Simulation summary

Pd5GaP (space group P4/mmm), Zn substituting for Ga, 1 in 4; PBEsol; substitution energy: 0.53 eV